DFT results

When the point defect Cr$_\text{Ti}$ in anatase TiO$_2$ (I4$_1$/amd) (charge +2, spin 1, about Cs symmetry, nucleus: Ti with 6 O at 1.86 to 2.02 Å, 3.0 Å from the atom with the most spin, mean of 2 alike) is calculated with HSE06 (remark: not checked against measurements; a lower, rearranged state exists; the ground state is unsure), the ⁴⁷Ti QCC is 12.1 MHz and the quadrupole asymmetry parameter is 0.12.